[a mean-field microkinetic model on r²SCAN+rVV10//rev-vdW-DF2 (worse than guessing on published processes)] thermal ALD of rhodium films on Rh(100) from the β-diketonate precursor Rh(acac)(CO)2 with CH3OH as the second reactant, doses: 10 Pa for 2 s then 100 Pa for 10 s, with 5 s purges, acac: acetylacetonate (remark: this model missed its lab check; the model has no sink for the precursor's carbon, so any that stays limits growth; saturation is unsure, as dense layers rebuild the surface; no growth of Rh, with solid C favoured; that may be false, as this functional puts deposition too far uphill): net per-cycle Rh growth at 100 °C = 0.0055 atoms/nm², net per-cycle Rh growth at 200 °C = 0.00 atoms/nm², net per-cycle Rh growth at 300 °C = 0.00 atoms/nm², net per-cycle Rh growth at 400 °C = 0.00 atoms/nm²
[HSE06 on r²SCAN geometries] amorphous In-Zn oxide (In:Zn = 5:1), O atom (bonded to 4 In at 2.04 to 2.30 Å), defect-free, quenched sample 6 (remark: such values missed their lab check; a learned potential made the glass): ¹⁷O quadrupole coupling C_Q (eQV_zz/h) = 2.81 MHz
[DFT-PBEsol] O interstitial at the asymmetric Σ27 (1 -4 1)/(-11 -4 5) grain boundary in fcc Ir (35.4° misorientation), MLFF-screened site, rank 2 out of 123 counting from the most stable, areal solute concentration 1.06 atoms/nm² (remark: not checked against measurements; the solute changed the boundary's structure): segregation energy relative to the most stable bulk Ir site (negative = bound) = -2.73 eV
[DFT-r2SCAN] baddeleyite (ZrO2), platinum-for-zirconium substitution, total magnetic moment 1 μB for q = +1 and 0 μB for q = 0 (remark: from an extrapolated curve; such values missed their lab check): structural relaxation energy of the q = +1 state from the atomic positions of the q = 0 state = 0.62 eV, Huang–Rhys factor for lattice relaxation after the charge-state change 0 → +1, evaluated in charge state +1 = 12
[optB88-vdW//rev-vdW-DF2] N adatom on Mo(110) precovered with 4.5 N(CH3)2 per nm², in-plane cell area 1.12 nm² (remark: the same calculation in rev-vdW-DF2 missed its lab check on clean surfaces): ΔE_form (ref. NH3(g) and H2(g)) = -1.00 eV, change in adsorbate binding energy from the clean surface (positive = weakened, negative = strengthened) = 0.01 eV
[HSE06 on r²SCAN geometries] amorphous Ga-Zn oxide (Ga:Zn = 1:2), O atom (bonded to 2 Ga and 2 Zn; 3.93 Å from the defect) at an O vacancy (charge 0; the missing O was bonded to 1 Ga and 2 Zn; nearest metals Zn at 1.3 Å, Ga at 1.6 Å, Zn at 1.7 Å, Zn at 3.4 Å and Ga at 3.5 Å) (remark: such values missed their lab check; a learned potential made the glass): ¹⁷O quadrupole coupling C_Q (eQV_zz/h) = -4.20 MHz
[LAK on r²SCAN geometries] amorphous GaZnO_x (Ga/Zn = 5/1), Ga atom (bonded to 4 O; 3.21 Å from the defect) at interstitial H (charge -1; as H on metal; nearest metals Zn at 1.6 Å, Ga at 1.8 Å, Ga at 2.7 Å, Ga at 2.8 Å and Ga at 2.8 Å) (remark: such values missed their lab check; a learned potential made the glass; usually not the lowest form at this charge): ⁷¹Ga C_Q = -10.7 MHz
[G0W0@ωB97X-D3(BJ)//ωB97X-D3(BJ)] gaseous SbO, name: antimony monoxide (remark: not checked against measurements): IE of occupied level 7, numbered from the top with degenerate levels merged = 17.0 eV, IE of occupied level 8, numbered from the top with degenerate levels merged = 27.7 eV
[DFT-HSE06] HfO2 (Pca21), tantalum-for-hafnium substitution, charge -2, spin 1/2, about C1 symmetry, nucleus: Hf with 7 O at 2.05 to 2.44 Å, 3.09 Å from the atom with the most spin (remark: hardly checked against measurements for such a metal; this charge is never the stable one; the electron may be partly the host's own; the isotropic part lacks core polarization): ¹⁷⁷Hf principal hyperfine coupling constant (smallest in magnitude) = 13.3 MHz, ¹⁷⁷Hf HFC principal value Aii (second largest in magnitude) = 16.4 MHz, largest-magnitude principal value of the ¹⁷⁷Hf hyperfine tensor = 26.3 MHz
[r²SCAN+rVV10] hydroxylated α-cristobalite SiO2(101) (4.9 OH/nm², single silanols), etch step (*CH2)SiF3 + HF(g) + H2O(g) → *CH3 + H2O(g) + SiF4(g) (HF breaking the last Si-C back bond, with H2O as the proton's relay), simulation cell of 1.63 nm²: Si-F distance at the transition state (a bond that the reaction forms) = 1.69 Å, O-H distance at the transition state (a bond that the reaction forms) = 0.97 Å, C-H distance at the transition state (a bond that the reaction forms) = 1.27 Å, fluorine–hydrogen separation in the transition state for the bond that breaks = 2.79 Å, oxygen–hydrogen separation in the transition state for the bond that breaks = 1.38 Å, silicon–carbon separation in the transition state for the bond that breaks = 2.00 Å
[DFT-r2SCAN] Hf on Ti's site in amorphous Ru50Ti50, mean over sites (remark: not checked against measurements; a learned potential made the glass; only 1 site gave a value): substitution energy with bulk Hf and bulk Ti as reference states = 0.31 eV
[BEEF-vdW on rev-vdW-DF2 geometries] bare CoSi2(111), ending in a Si-Co-Si trilayer, ordered monolayer of the thiol C6H6S (R-SH → RS* + ½ H2, R = phenyl), coverage 3.28 molecules nm⁻², 2 per surface cell (remark: not checked against measurements): energy change per molecule on reaction of the gas with the uncoated surface (negative if energy is released) = -1.24 eV, work function of the surface without the monolayer = 5.37 eV
[PBE0-D3(BJ)//ωB97X-D3(BJ)] the gas-phase protolysis SiH2(OCH3)2 + H2 → SiH3OCH3 + CH3OH (remark: the same calculation in ωB97M-V missed its lab check on activation energies): enthalpic barrier at 298 K from infinitely separated reactants along the singlet reaction path = 198.5 kJ mol⁻¹
[DFT-r2SCAN] amorphous InGaO_x (In/Ga = 1/5), O atom (bonded to 3 Ga at 1.83 to 2.12 Å), quenched, defect-free, sample ID 3 (remark: such values missed their lab check; a learned potential made the glass): ¹⁷O quadrupole coupling C_Q (eQV_zz/h) = 4.69 MHz, electric field gradient asymmetry parameter = 0.26
[HSE06 on r²SCAN geometries] amorphous InGaO_x (In/Ga = 1/2), O atom (bonded to 1 In and 2 Ga; 2.93 Å from the defect) at an O vacancy (charge +2; the missing O was bonded to 1 In and 2 Ga; nearest metals In at 2.4 Å, Ga at 2.5 Å, Ga at 2.6 Å, Ga at 2.8 Å and Ga at 3.2 Å) (remark: such values missed their lab check; a learned potential made the glass; includes a lasting rearrangement of the glass): ¹⁷O quadrupole coupling C_Q (eQV_zz/h) = 5.50 MHz
[collision-limit rate theory on r²SCAN-D4//ωB97X-D3(BJ)] Si(CH3)3 + HBr abstraction channel of the gas-phase Br + SiH(CH3)3 reaction (remark: no saddle was found, and the real rate may be far lower): log10 of the upper-bound bimolecular rate constant in cm³/(molecule·s) at 100 °C (high-pressure limit) = -9.8, log10 of the upper-bound bimolecular rate constant in cm³/(molecule·s) at 200 °C (high-pressure limit) = -9.6, log10 of the upper-bound bimolecular rate constant in cm³/(molecule·s) at 300 °C (high-pressure limit) = -9.5, log10 of the upper-bound bimolecular rate constant in cm³/(molecule·s) at 400 °C (high-pressure limit) = -9.4
[rev-vdW-DF2] loss of one H atom from adsorbed RuHCl(CO)3 to the Al/Ru-terminated RuAl(110) surface, leaving RuCl(CO)3* and H* (remark: this method missed its lab check): activation barrier relative to the adsorbed reactant = 0.12 eV
[DFT-r2SCAN] amorphous mixed oxide of indium, gallium and zinc in the atomic proportions 1:2:1, Ga atom (bonded to 4 O; 3.90 Å from the defect) at an O vacancy holding one H (charge +1; as H on metal; the missing O was bonded to 1 In and 2 Ga; nearest metals Ga at 1.8 Å, Ga at 2.2 Å, In at 3.3 Å, In at 3.4 Å and Ga at 3.5 Å) (remark: such values missed their lab check; a learned potential made the glass): ⁷¹Ga C_Q = 15.8 MHz, electric field gradient asymmetry parameter = 0.76
[r²SCAN+rVV10//rev-vdW-DF2] reaction AlH(hfac)* → AlH* + hfac* on Al/Cu-terminated η2-CuAl(001) (axes b < c < a), hfac: hexafluoroacetylacetonate (remark: this method puts whole depositions too far uphill): reaction energy for separately adsorbed reactants and products = 1.05 eV
[optB86b-vdW on r²SCAN geometries] Nb4N3 (I4/mmm), Ge migration by the vacancy mechanism, on Nb's site, paired with a vacancy of Nb (remark: not checked against measurements; activation energies built on it missed their lab check): migration barrier within the (001) plane = 3.37 eV, upper bound on the 3D migration barrier = 3.92 eV, maximum saddle-point energy of the dopant-moving jumps, with the lowest dopant–vacancy pair as zero = 2.22 eV
[RPBE on r²SCAN geometries] Mo2C (Pbcn), Be impurity, chemical potentials bounded by the elemental phases or spontaneous vacancy formation, competing compounds not considered (remark: not checked against measurements): activation energy for interstitial diffusion at equilibrium under Mo-rich conditions, referenced to the most stable site = 2.41 eV, activation energy for interstitial diffusion at equilibrium under C-rich conditions, referenced to the most stable site = 2.69 eV
[r²SCAN+rVV10] amorphous HfSiO4, reaction Si-O + CH3OH → Si-OCH3 + H-O of one molecule with one Si-O bond, at one 1.6 Å bond picked for a low transition state, with the attacked Si bonded to 4 O, and the leaving O to 1 Si and 1 Hf at an angle of 151° to the bond (remark: this method missed its lab check on reaction energies; a learned potential made the glass; other bonds change too; the search is unsure in glasses with a metal; the attacked bond doesn't fully break): reaction free energy (25 °C, 1 bar of each gas) = 0.23 eV, reaction free energy (400 °C, 1 bar of each gas) = 0.97 eV, reaction free energy (900 °C, 1 bar of each gas) = 1.91 eV
[rev-vdW-DF2] CH2C(ads) → CHC(ads) + H(ads) on Al-terminated NiAl(100) (remark: this method missed its lab check): activation barrier relative to the adsorbed reactant = 0.90 eV
[rev-vdW-DF2] surface reaction Al(N(CH3)2)(ad) + H(ad) → Al(ad) + HN(CH3)2(ad) on Al-terminated Ni2Al3 (10-11) (remark: this method missed its lab check; the saddle is only one stage's, and another may be higher; DFT didn't follow the whole path): energy barrier measured from the isolated adsorbed reactants = 1.59 eV
[r²SCAN+rVV10] S_O near the a-HfO2/monolayer MoS2 interface, 5.5 Å into the amorphous HfO2 from interface 2, at a site bonded to 3 Hf, Fermi level at the VBM of monolayer MoS2, against orthorhombic S8 and O2 molecules (remark: one site in one model; not converged with the cell's size; its depth differs with its charge; not checked against measurements): E^f (q = +4) = 0.34 eV, E^f (q = +2) = 1.92 eV
[r²SCAN+rVV10] hydroxylated hexagonal La2O3(0001), with 10.0 OH per nm², band of the O-H stretch of hydrogen-bonded OH bonded to two La (one mode per cell) at the reacting site before the step O-H* + HfCl4 → O-HfCl3* + HCl, 1.2 nm² cell (remark: not checked against measurements; one of several forms of this termination): surface-normal component of the infrared intensity per cell = 5.0 km/mol
[DFT-r2SCAN] WC (P-6m2), vacancy-assisted zinc migration, on the C sublattice, in a pair with one C vacancy (remark: not checked against measurements): solute–vacancy binding enthalpy at 0 K (positive when the pair is bound) = 0.44 eV
[LDA on r²SCAN+rVV10 geometries] M-phase (P21/c) ZrO2 (001) film with 6 layers of metal ions and vacuum on both sides, p(2×1), clean surfaces, 1 Si on Zr sites per 54 Å², dopants one cation layer below the surface (remark: not checked against measurements): ΔE_sol (reactant α-cristobalite, product m-ZrO2) = 0.795 eV per Si, change in vacuum-level offset upon doping (face nearer the dopants minus far face) = -0.24 eV
[TASK] near-interfacial oxygen vacancy in the HfO2/GaN(0001) system, 3.0 Å deep in a-HfO2 on Ga-face GaN (0001), interface 1, 3 Hf neighbours (remark: one site in one model; shallow levels aren't counted; the defect moves or rebonds away from this site; a lower structure may be missing): stable charge from the valence band maximum to the conduction band minimum of GaN = 2 e
[r²SCAN+rVV10] ZnO with 12.5% cation-site Y doping compensated by 6.25% cation-site vacancies in the layered-hexagonal (h-BN-type) phase, layers held planar, no applied stress, one SQS realization with cell contents Zn39Y6O48 (remark: not checked against measurements): cell length a = 3.451 Å, cell length c = 4.454 Å
[DFT-r2SCAN] amorphous InGaO_x (In/Ga = 2/1), O atom (neighbours In at 2.13 Å (which has 6 O), In at 2.13 Å (6 O), In at 2.14 Å (5 O), In at 2.45 Å (6 O)), quenched, defect-free, sample ID 7 (remark: not checked against measurements; a learned potential made the glass): ΔEB(O 1s, initial state) with respect to the pristine-film O average = 0.01 eV
[DFT-r2SCAN] Pt (Fm-3m), P–vacancy complex, P adjacent to 8 Pt (remark: run without spin, though r2SCAN would give the crystal moments): P LVM energy (lowest of 3 modes, fixed host) = 23 meV, P vibrational energy ħω (middle of three modes, frozen host lattice) = 23 meV, highest vibrational mode energy ħω of P (host atoms fixed) = 29 meV